DFT results

At the HSE06 level, Rb3K2LiAs2 in R-3m, #166 (on the lattice of Rb3K2LiSb2) shows an average distance from each atom to its closest neighbor of 3.273 Å and an average first-shell bond length around the As site of 2.555 Å.
At the PBEsol level, LaCuSTe in R-3m (on the lattice of YCuSTe) shows an average distance from each atom to its closest neighbor of 2.627 Å and a ⟨d⟩ from the La site to its 4 NNs of 2.735 Å.
At the r2SCAN level, tetraindium triselenide in R-3m, #166 (on the lattice of Bi4Se3) shows an average distance from each atom to its closest neighbor of 2.908 Å and an average first-shell bond length around the In site of 3.154 Å.
According to r²SCAN+D3(BJ), Zr2SOH2Br2 in Pm, #6 (+2.4% shear strain between [100] and [010]) has an average distance from each atom to its closest neighbor of 2.244 Å, a shortest center-to-vertex distance in the S coordination polyhedron of 2.560 Å and a distance from sulfur to the furthest atom in its first coordination sphere of 2.676 Å.
At the PBEsol level, CoPt4 in I4/mmm, #139 (+1.6% biaxial strain in the (001) plane, other dimensions held) shows an average distance from each atom to its closest neighbor of 2.680 Å, a shortest center-to-vertex distance in the Co coordination polyhedron of 2.624 Å and a distance from cobalt to the furthest atom in its first coordination sphere of 2.764 Å.
At the r2SCAN level, WMoRuNi in Pmm2, #25 (+1.6% uniaxial strain along [010], other dimensions held) shows an average distance from each atom to its closest neighbor of 2.663 Å, a shortest center-to-vertex distance in the W coordination polyhedron of 2.692 Å and a distance from tungsten to the furthest atom in its first coordination sphere of 2.757 Å.
According to r2SCAN, Sc2Ni6B in Fm-3m, #225 (+2.4% uniaxial strain along [110], other dimensions held) has an average distance from each atom to its closest neighbor of 2.127 Å, a shortest center-to-vertex distance in the Sc coordination polyhedron of 2.658 Å and a distance from scandium to the furthest atom in its first coordination sphere of 2.720 Å.
According to HSE06, Rb2SrCaAsP in Pm (+3% uniaxial strain along [100], other dimensions held) has an average distance from each atom to its closest neighbor of 3.178 Å, a shortest center-to-vertex distance in the As coordination polyhedron of 3.064 Å and a distance from arsenic to the furthest atom in its first coordination sphere of 3.534 Å.
At the HSE06 level, YTeS in Cm, #8 (on the lattice of YSeS) shows an average distance from each atom to its closest neighbor of 2.624 Å and an average first-shell bond length around the Te site of 2.742 Å.
According to PBEsol, Mn3AlB4 in Pmmm, #47 (+2% biaxial strain in the (001) plane, other dimensions held) has an average distance from each atom to its closest neighbor of 1.966 Å, a shortest center-to-vertex distance in the B coordination polyhedron of 1.734 Å and a distance from boron to the furthest atom in its first coordination sphere of 1.746 Å.
At the r2SCAN level, Ta2SnSe4 in Imm2, #44 (+3.6% biaxial strain in the (100) plane, other dimensions held) shows an average distance from each atom to its closest neighbor of 2.648 Å, a shortest center-to-vertex distance in the Sn coordination polyhedron of 2.900 Å and a distance from tin to the furthest atom in its first coordination sphere of 3.495 Å.
According to r2SCAN, Ta3W3Cr2 in Immm, #71 (on the lattice of Ta3W3Mo2) has an average distance from each atom to its closest neighbor of 2.673 Å and a ⟨d⟩ from the Cr site to its 8 NNs of 2.721 Å.
At the r2SCAN level, SrMgNi2Si2 in P-3m1, #164 (on the lattice of SrMgPt2Si2) shows an average distance from each atom to its closest neighbor of 2.573 Å and a ⟨d⟩ from the Ni site to its 7 NNs of 2.528 Å.
According to r2SCAN, CsRuO3 in R-3m, #166 (on the lattice of RbRuO3) has an average distance from each atom to its closest neighbor of 2.136 Å and a ⟨d⟩ from the Cs site to its 9 NNs of 2.962 Å.
At the HSE06 level, Ag3Cd2AsO6 in C2/m, #12 (+1.2% shear strain between [010] and [100]) shows an average distance from each atom to its closest neighbor of 1.984 Å, a shortest center-to-vertex distance in the Cd coordination polyhedron of 2.292 Å and a distance from cadmium to the furthest atom in its first coordination sphere of 2.314 Å.
According to r2SCAN, NiFe3O6 in Cmmm, #65 (-4.5% uniaxial strain along [001], other dimensions held) has an average distance from each atom to its closest neighbor of 1.839 Å, a shortest center-to-vertex distance in the Fe coordination polyhedron of 1.770 Å and a distance from iron to the furthest atom in its first coordination sphere of 1.907 Å.
According to HSE06, Ba2SrZr2TiO9 in P-3m1, #164 (on the lattice of Ba2SrZr2PbO9) has an average distance from each atom to its closest neighbor of 2.243 Å and a ⟨d⟩ from the Ti site to its 6 NNs of 2.027 Å.
According to r2SCAN, Hf6MoCo5 in Immm, #71 (on the lattice of Ti6MoCo5) has an average distance from each atom to its closest neighbor of 2.580 Å and a ⟨d⟩ from the Hf site to its 14 NNs of 2.784 Å.
At the r2SCAN level, La2NiCu in Amm2 (+4.5% shear strain between [100] and [001]) shows an average distance from each atom to its closest neighbor of 2.790 Å, a shortest center-to-vertex distance in the Ni coordination polyhedron of 2.649 Å and a distance from nickel to the furthest atom in its first coordination sphere of 3.415 Å.
At the r²SCAN+D3(BJ) level, GaAlSe3 in Cmc21 (+2% uniaxial strain along [001], other dimensions held) shows an average distance from each atom to its closest neighbor of 2.420 Å, a shortest center-to-vertex distance in the Se coordination polyhedron of 2.380 Å and a distance from selenium to the furthest atom in its first coordination sphere of 2.740 Å.
According to r2SCAN, Ag2CoSnS4 in I-4, #82 (+1% biaxial strain in the (001) plane, other dimensions held) has an average distance from each atom to its closest neighbor of 2.381 Å, a shortest center-to-vertex distance in the Co coordination polyhedron of 2.293 Å and a distance from cobalt to the furthest atom in its first coordination sphere of 2.293 Å.
According to PBEsol, Pt2FeNi2Si2 in C2/m (spins 120° spiral) has an average distance from each atom to its closest neighbor of 2.358 Å.
At the r2SCAN level, Tl2MnF4 in I4/mmm, #139 (on the lattice of Cs2MnF4) shows an average distance from each atom to its closest neighbor of 2.367 Å and a ⟨d⟩ from the Tl site to its 9 NNs of 3.048 Å.
At the r2SCAN level, Ti3Pt3Ge2Si in Imm2 (+1.6% biaxial strain in the (001) plane, other dimensions held) shows an average distance from each atom to its closest neighbor of 2.565 Å, a shortest center-to-vertex distance in the Pt coordination polyhedron of 2.538 Å and a distance from platinum to the furthest atom in its first coordination sphere of 2.645 Å.